Q: What does DFT (r2SCAN) give for RhAg2 (space group I4/mmm)?
A: The volume is 16.0 Å³ per atom.

Task: estimate the hybrid DFT (HSE06) result for ZrPtCoAl (space group F-43m) (remark: not the ground state).
Answer: volume 15.7 Å³ per atom